DFT results

## monoclinic InGa2AlS6 (C2/c)
r²SCAN shifted to the HSE06 gap results
refractive index at 589 nm (at 27° from c): 2.60
refractive index at 589 nm (along b): 2.66
refractive index at 589 nm (at 39° from a): 2.73

## NaCaSiO3(OH) (P21)
r²SCAN shifted to the HSE06 gap results
refractive index at 589 nm (at 31° from c): 1.60
refractive index at 589 nm (along b): 1.61
refractive index at 589 nm (at 58° from a): 1.64

## orthorhombic Cs2UF8 (Imm2)
r²SCAN shifted to the HSE06 gap results
refractive index at 589 nm (along a): 1.65
refractive index at 589 nm (along b): 1.67
refractive index at 589 nm (along c): 1.62

## trigonal CsMnRhCl6 (P312)
r²SCAN+U+rVV10 shifted to the HSE06 gap results
refractive index at 589 nm (across c): 1.87
refractive index at 589 nm (along c): 1.84

## trigonal K3YSb2O6 (P-3m1)
r²SCAN shifted to the HSE06 gap results
refractive index at 589 nm (across c): 1.94
refractive index at 589 nm (along c): 1.84

## orthorhombic EuBiW2O9 (Pnma)
r²SCAN shifted to the HSE06 gap results
refractive index at 589 nm (along a): 2.08
refractive index at 589 nm (along b): 2.16
refractive index at 589 nm (along c): 2.08

## orthorhombic GdTa3O9 (Pnma)
r²SCAN shifted to the HSE06 gap results
refractive index at 589 nm (along a): 2.22
refractive index at 589 nm (along b): 2.29
refractive index at 589 nm (along c): 2.20

## triclinic Tl3WI2Br6 (P-1)
r²SCAN+U+rVV10 shifted to the HSE06 gap results
refractive index at 589 nm (at 44° from a): 2.02
refractive index at 589 nm (at 33° from b): 2.48
refractive index at 589 nm (at 27° from c): 2.80